First-principles data

Mg on Ga's site next to a vacancy of Ga in wurtzite GaN (P63mc) (charge -1, spin 3/2, about C1 symmetry, nucleus: Ga with 4 N at 1.93 to 1.95 Å, 5.15 Å from the atom with the most spin) was studied in HSE06 (remark: the isotropic part lacks core polarization), where its principal ⁶⁹Ga hyperfine value (smallest in size) equals -30.9 MHz, its principal ⁶⁹Ga hyperfine value (middle in size) equals -33.6 MHz and its principal ⁶⁹Ga hyperfine value (largest in size) equals -34.4 MHz.